First-principles data

Calculations on a random alloy of Fe0.25Zr0.75Pt3 (Pm-3m) with r2SCAN meta-GGA yield a mean sizes of spin moments in atomic spheres (Fe) of 3.69 μB and a mean sizes of spin moments in atomic spheres (Pt) of 0.06 μB. With r2SCAN meta-GGA, we obtain for a chemically disordered alloy of Ni1−xPtx (x = 0.254) (Fm-3m, no. 225) a mean sizes of spin moments in atomic spheres (Ni) of 0.87 μB and a mean sizes of spin moments in atomic spheres (Pt) of 0.32 μB.